{"compound": "Ba2MgIn7", "space_group": "P-4m2", "system": "(100) surface, ending in BaMgIn3 over BaIn4", "method": "r2SCAN", "electron work function [eV]": 3.6}
{"compound": "IrRhTiZn(1 0 0) surface", "space_group": "F-43m", "system": "terminated by a half-occupied layer of RhIr, with TiZn beneath", "method": "r2SCAN", "electron work function [eV]": 4.0}
{"compound": "AlN4Ti3(1 0 0) surface", "space_group": "Pm-3m", "system": "AlTiN2-terminated, with Ti2N2 beneath", "method": "r2SCAN", "electron work function [eV]": 2.7}
{"compound": "CsCl-type HgLi(1 1 0) surface", "system": "HgLi-terminated, with HgLi beneath", "method": "r2SCAN", "electron work function [eV]": 3.6}
{"compound": "C15b Laves phase CaMgNi4(1 1 0) surface", "system": "CaMgNi2-terminated, with 2 Ni beneath", "method": "r2SCAN", "electron work function [eV]": 3.2}
{"compound": "Sc5Te3(0001) surface", "space_group": "P6_3/mcm", "system": "Sc3Te3-terminated, with 2 Sc beneath", "method": "r2SCAN", "electron work function [eV]": 3.4}
{"compound": "Ca2NiZn(1 0 0) surface", "space_group": "P2_1/m", "system": "Zn-terminated, with Ca beneath", "method": "r2SCAN", "electron work function [eV]": 3.3}
{"compound": "CoIn2Sc3(0 0 1) surface", "space_group": "P4/mmm", "system": "In-terminated, with Sc and In beneath", "method": "r2SCAN", "electron work function [eV]": 3.8}
{"compound": "Al3CaPd2(10-10) surface", "space_group": "P6/mmm", "system": "terminated by 2 Al, with Pd beneath", "method": "r2SCAN", "electron work function [eV]": 4.5}
{"compound": "Ga2Mg5Sr(0 1 1) surface", "space_group": "Immm", "system": "Mg-terminated, with Ga beneath", "method": "r2SCAN", "electron work function [eV]": 3.6}
{"compound": "HfRh4Zn2Si", "space_group": "P4/mmm", "system": "(112) surface, ending in 2 Rh over HfZn2Si", "method": "r2SCAN", "electron work function [eV]": 4.8}
{"compound": "La2P4Rh3Ru(0 0 1) surface", "space_group": "P-4m2", "system": "La-terminated, with Rh beneath", "method": "r2SCAN", "electron work function [eV]": 2.6}